Calculated properties

[r2SCAN on HSE06 geometries] hafnium zirconium oxide (HfZrO4) (space group Pc, No. 7), yttrium–nitrogen defect pair (Y(Hf)–N(O)), polar orthorhombic phase, Hf and Zr in alternate (001) planes, charge +3, spin 1/2, on the O site with 2 Hf and 1 Zr at a mean 2.11 Å, about C1 symmetry, nucleus: O with 2 Zr at 2.13 to 2.25 Å and 2 Hf at 2.13 to 2.34 Å, 2.53 Å from the atom with the most spin (remark: in a test radical the isotropic part was over 25% off the all-electron value): ¹⁷O hyperfine coupling (Axx + Ayy + Azz)/3 = -4.81 MHz, ¹⁷O dipolar hyperfine coupling T (A∥ = a_iso + 2T) = -3.59 MHz
[r2SCAN on HSE06 geometries] monoclinic HfO2, tungsten–barium defect pair (W(Hf)–Ba(Hf)), charge -1, spin 1/2, about C1 symmetry, nucleus: O with 1 W at 2.11 Å and 3 Hf at 2.17 to 2.36 Å, 2.11 Å from the atom with the most spin (remark: in a test radical the isotropic part was over 25% off the all-electron value): ¹⁷O hyperfine coupling (Axx + Ayy + Azz)/3 = -6.89 MHz, ¹⁷O dipolar hyperfine coupling T (A∥ = a_iso + 2T) = -6.86 MHz